DFT results

ZnCN2 (zinc cyanamide) (#166) was studied in mBEEF (remark: doubtful), where its harmonic average of the effective mass of holes over crystal directions equals 0.890 m_e. L12 Rh3V was studied in PET-OMAD-S (machine-learned potential), where its maximum phonon frequency at Γ (simulation cell) equals 284.1 cm-1. Al2InP2As (#156) was studied in DFT (PBEsol), where its transverse wave speed c_T in a polycrystalline solid equals 3.187 km s⁻¹ and its Θ_D (elastic) equals 372.9 K. Within MACE-MPA-0 (machine-learned potential), HfTi2Sb (#123) is found to have a V/N of 19.4 Å^3/atom. Li2SiSe3 (#9) was studied in HSE06 hybrid DFT, where its a equals 6.841 Å, its lattice parameter b equals 12.53 Å, its lattice parameter c equals 6.598 Å, its ρ equals 3.367 g/cm^3, its average nearest-neighbor distance ⟨d_NN⟩ equals 2.337 Å and its lattice angle β of the conventional cell equals 103.5 degrees. Within DFT (PBEsol), ordered Sr0.25Ca0.75Cl2 (#221) is found to have a harmonic average of the effective mass of holes over crystal directions of 0.932 m_e, an arithmetic mean of the Voigt and Reuss shear moduli of 13.95 GPa, a Young's modulus E in the Hill approximation of 37.68 GPa, a maximum phonon frequency at Γ (simulation cell) of 228.5 cm-1, a Poisson's ratio from the Hill-averaged bulk and shear moduli of 0.351 and a speed of sound (longitudinal, polycrystalline) of 4.735 km s⁻¹. Within DFT (PBEsol), MoLi2NaF6 (#148) (+1.5% uniaxial strain along [0001]) is found to have a calculated bandgap of 1.91 eV. Within PBEsol+SOC, ZnCoMn2 (#99) (at 10 GPa) is found to have a calculated bandgap of 0.00 eV.